Calculated properties

When As4Se5 (P21/m) is calculated with HSE06+D3(BJ), the enthalpy of formation is -0.07 eV/atom.

When HgCdSSe (No. 25) is calculated with r2SCAN+rVV10, the enthalpy of formation is -0.48 eV/atom.

When Ni2C (No. 189) is calculated with MACE-MPA-0 (machine-learned potential), the enthalpy of formation is 0.39 eV/atom.

When ZrTa2C3 (No. 71) is calculated with TM, the enthalpy of formation is -0.82 eV/atom.

When La2ZnIn3 (No. 8) is calculated with AM05 (remark: doubtful: it includes the strain energy of another functional's geometry), the enthalpy of formation is -0.51 eV/atom.

We ran BEEF-vdW on RbKBr2 (No. 166) and found that its enthalpy of formation is -1.97 eV/atom.

When Cu3AsS2Se2 (No. 5) is calculated with MS1, the enthalpy of formation is -0.13 eV/atom.

When Cd2SnSiAsSb3 (No. 1) is calculated with GGA-PBEsol, the enthalpy of formation is 0.02 eV/atom.

When MgCdTe2 (Cm) is calculated with HSE06 hybrid DFT, the enthalpy of formation is -0.82 eV/atom.

When Au2In3Sb (R3m) is calculated with GGA-PBEsol, the enthalpy of formation is -0.18 eV/atom.

When Cd4SSe3 (No. 31) is calculated with vdW-DF-C09, the enthalpy of formation is -0.58 eV/atom.

When SrCo2Al3 (No. 191) is calculated with AM05, the enthalpy of formation is -0.23 eV/atom.

When ZnAl2Te4 (No. 111) is calculated with GGA-PBEsol, the enthalpy of formation is -0.40 eV/atom.

We ran optPBE-vdW on Zr2VGaN (No. 36) and found that its enthalpy of formation is -0.90 eV/atom.

We ran r2SCAN+rVV10 on SrAu5 (No. 216) and found that its enthalpy of formation is -0.45 eV/atom.

When SnMo4S3Se7 (No. 156) is calculated with r2SCAN meta-GGA (remark: doubtful: it includes the strain energy of another functional's geometry), the enthalpy of formation is -0.45 eV/atom.

We ran HSE06 hybrid DFT on NaAg4Cl5 (I4/mmm) and found that its enthalpy of formation is -0.87 eV/atom.

We ran SevenNet-0 (machine-learned potential) on Ba2Bi2O2Te3 (C2/m) and found that its enthalpy of formation is -1.39 eV/atom.

We ran r2SCAN meta-GGA on SrIrRh (No. 74) and found that its enthalpy of formation is -0.31 eV/atom.

When K3SbSe3 (No. 160) is calculated with r2SCAN meta-GGA, the enthalpy of formation is -1.08 eV/atom.

We ran r2SCAN+SOC on Mg3Sc2Os (No. 123) and found that its enthalpy of formation is -0.26 eV/atom.

When AgCuMgSnTe4 (I-4) is calculated with GGA-PBEsol, the enthalpy of formation is -0.26 eV/atom.

We ran GGA-PBEsol on Sr2PtCu (No. 160) and found that its enthalpy of formation is -0.44 eV/atom.

We ran SCAN+rVV10 on YOsH6 (No. 166) and found that its enthalpy of formation is -0.25 eV/atom.